compound, case, theory, remark, result
amorphous indium gallium zinc oxide with an atomic ratio of In:Ga:Zn = 10:1:1, "In atom (bonded to 5 O; to 6 O without the defect; 2.90 Å from the defect) at interstitial H (charge -1; as H on metal; nearest metals In at 1.8 Å, In at 2.1 Å, In at 2.9 Å, In at 2.9 Å and In at 3.2 Å)", HSE06 on r²SCAN geometries, "such values missed their lab check, which had only other elements; a learned potential made the glass; usually not the lowest form at this charge", quadrupole coupling constant C_Q of ¹¹⁵In -314 MHz
β-Si3N4(0001) with 6.0 NH2 and 6.0 NH per nm², "reaction N-H* + Hf(MeCp)2Me(OMe) → N-Hf(MeCp)2(OMe)* + CH4 (first ligand exchange), 1.50 nm² cell", r²SCAN+rVV10, -, "d(Hf-N) of the new bond, product 2.10 Å"
amorphous InGaZnO4, "O atom (bonded to 1 In and 2 Ga; 3.26 Å from the defect) at interstitial H (charge +1; as a hydroxyl; nearest metals In at 2.6 Å, Ga at 2.7 Å, Zn at 2.7 Å, Zn at 2.8 Å and Ga at 3.0 Å)", HSE06 on r²SCAN geometries, such values missed their lab check; a learned potential made the glass, electric quadrupole coupling constant C_Q of the O-17 nucleus 5.16 MHz
"NH3/α-quartz SiO2(0001), geminal silanol density 9.7 nm⁻²", molecularly adsorbed at 0.70 per nm², r²SCAN+rVV10, -, "adsorbate charge state from Bader charge analysis (net charge, electron gain negative) 0.09 e; VL shift upon adsorption -0.57 eV"
gas-phase DEA reaction MnOBr + e⁻ → MnO + Br⁻, -, PBE0-D3(BJ)//ωB97X-D3(BJ), not checked against measurements, thermochemical onset at 0 K -0.12 eV
breaking of the Si-C bond by H2O attack on SiF3-CH3 (a molecular model of low-k organosilicate) in aqueous media, associative reaction in pure water with 4 more waters included explicitly, ωB97M-V/SMD//B3LYP-D4, this method missed its lab check, "effective activation Gibbs energy at 25 °C (maximum rise above the lowest preceding minimum, reactants included) 152.1 kJ mol⁻¹; log₁₀(k_TST/s⁻¹) per bond (pure H₂O, 25 °C) -13.8"
zincblende InP, "phosphorus–indium divacancy (v_{P}–v_{In}), charge -1, spin 1/2, about C3v symmetry, nucleus: P with 4 In at 2.56 Å, 6.32 Å from the atom with the most spin, mean of 6 alike", DD-PBE0 on HSE06 geometries, this charge is never the stable one, integrated spin magnetization in the atom's Voronoi volume 0.006 electrons
single gas-phase pair of neutral N and Br atoms, "lowest-lying state found, measured from the free-atom dissociation limit", scalar-relativistic Hartree-Fock, not checked against measurements, interaction energy at a separation of 0.125 Å 11495.7 eV; interaction energy at a separation of 0.15 Å 8274.4 eV; interaction energy at a separation of 0.2 Å 4754.5 eV; interaction energy at a separation of 0.25 Å 3051.7 eV; interaction energy at a separation of 0.3 Å 2073.1 eV; interaction energy at a separation of 0.35 Å 1418.4 eV
formation of 2 H* from surface-bound H2 on the (0001) facet of Ru with C2H5 already adsorbed at an areal density of 5.9 nm⁻², A = 1.02 nm², harmonic transition-state theory on optB88-vdW//rev-vdW-DF2, "the same calculation in rev-vdW-DF2 missed its lab check on clean surfaces' barriers; getting through the layer probably has a higher barrier; no saddle, as the path falls straight to the products", "log10(k_rev/s⁻¹) at 300 °C, per site at unit coverages 6.2; log10 of the reactive sticking coefficient at 300 °C, neglecting site blocking by the layer -0.7"
the reaction SiClF3* → SiClF2* + F* on Ni-terminated δ-Ni2Si(100) (axes b < a < c), -, harmonic transition-state theory on RPBE//rev-vdW-DF2, DFT didn't follow the whole path, "log10(k_rev/s⁻¹) at 300 °C, per site at unit coverages 0.6; reactive sticking coefficient at 300 °C (log10) -14.3"
single gas-phase pair of neutral Ne and Si atoms, "CM-frame energies, classical scattering off the repulsive wall of the lowest electronic state found", scalar-relativistic r²SCAN, not checked against measurements, transport cross section at 100 eV 2.20 Å²; transport cross section at 300 eV 1.27 Å²; transport cross section at 1000 eV 0.519 Å²; transport cross section at 3000 eV 0.207 Å²
amorphous indium gallium zinc oxide with an atomic ratio of In:Ga:Zn = 2:1:2, "O atom (neighbours Ga at 1.86 Å (which has 5 O), Ga at 1.91 Å (5 O), In at 2.15 Å (5 O)), no defects, quench #1", LAK ΔSCF on r²SCAN geometries, not checked against measurements; a learned potential made the glass, O 1s core-level shift (CLS) from the mean O binding energy in the pristine film -0.34 eV
hydroxyl-covered α-Al2O3(0001) surface bearing 15.3 bridging OH groups nm⁻², "reaction O-AlMe2* → O-Al(CH2)* + CH4 (hydrogen transfer between ligands; following O-H* + AlMe3 → O-AlMe2* + CH4; the grafted Al is bonded to one O and one OH of the surface), surface supercell of 1.37 nm²", transition-state theory on r²SCAN+rVV10, not checked against measurements; a lower path may exist, "log10 of the rate coefficient for crossing the barrier, in s⁻¹, at 100 °C -24.5; log10 of the rate coefficient for crossing the barrier, in s⁻¹, at 200 °C -16.6; log10 of the rate coefficient for crossing the barrier, in s⁻¹, at 300 °C -11.4; log10 of the rate coefficient for crossing the barrier, in s⁻¹, at 400 °C -7.8"
GaEt3 adsorbed on bare Co(0001), molecularly adsorbed at 1.19 per nm², rev-vdW-DF2, "at best metastable, as a reacted form is lower in r2SCAN+rVV10", d_min(Ga_ads-Co_surf) 2.54 Å
zinc blende Al0.75Sc0.25N with Ca on 2.08% of the cation sites and Zr on 2.08% of the cation sites, "stress-free, one quasi-random Al34Sc12ZrCaN48 cell", DFT (r2SCAN), not checked against measurements, a-axis lattice constant 4.527 Å
surface reaction MoOCl2_ads → MoOCl_ads + Cl_ads on tetragonal MoSi2(110) terminated by both Mo and Si atoms, -, optB88-vdW//rev-vdW-DF2, the same calculation in rev-vdW-DF2 missed its lab check; the saddle has no imaginary mode on a rigid slab, barrier height from the adsorbed reactant to the transition state 0.19 eV